vdW-DF2 run on Cu5Ge (space group Cmmm) finished: volume = 14.1 A^3/atom
AM05 run on YZrSn4 (space group F-43m) finished: D(E) averaged from about 0.2 eV below to about 0.2 eV above EF = 1.065 states/eV per atom
HSE06 run on Sc2S2Te (space group Immm), +4.5% (100) biaxial strain, out-of-plane dimension fixed finished: calculated VBM–CBM gap = 1.63 eV
r2SCAN run on NiAuSn4 (space group P4/mmm) finished: volume = 22.7 A^3/atom
PBEsol run on TiMoC (space group R-3m) (remark: without LO-TO splitting) finished: highest Γ-point phonon frequency = 693 cm-1
rSCAN run on Na2AsF5 (space group I4mm) finished: volume = 13.2 A^3/atom
r2SCAN run on HfGeN2O (space group I4mm) finished: formation energy = -1.27 eV per atom
PET-OMat-S (machine-learned potential) run on MgZn3Te4 (space group P3m1) finished: volume = 30.8 A^3/atom
PBEsol run on Ge3SiO8 (space group Immm) finished: formation energy = -1.99 eV per atom
PBEsol run on MgPt3O6 (space group Cmmm) finished: formation energy = -1.09 eV per atom
PET-MAD-S 1.6 (machine-learned potential) run on wurtsalt ZnZrN2 (space group P3m1), -1.5% biaxial strain in the (0001) plane finished: elastic strain energy = 8.101 meV atom⁻¹, average in-plane stress (tensile positive) = -7.223 GPa
r2SCAN run on HfZrPt2S8 (space group C2/m) (remark: doubtful) finished: average electron effective mass = 0.58 mₑ
PBEsol run on SrPbCdO2Br2 (space group Cm) finished: average electron effective mass = 0.74 mₑ
PBEsol run on ScAlN2 (space group R3m) (remark: doubtful) finished: directionally averaged hole effective mass (harmonic mean) = 2.240 mₑ
PBEsol run on ZrVAs2 (space group P63mc) (remark: not the ground state) finished: volume = 17.6 A^3/atom
HSE06 run on YTl2BiSeS3 (space group Pm) (remark: doubtful: it includes the strain energy of another functional's geometry) finished: enthalpy of mixing ΔH_mix from the P2/m end members YTl2BiS4 and YTl2BiSe4 = 8.659 meV atom⁻¹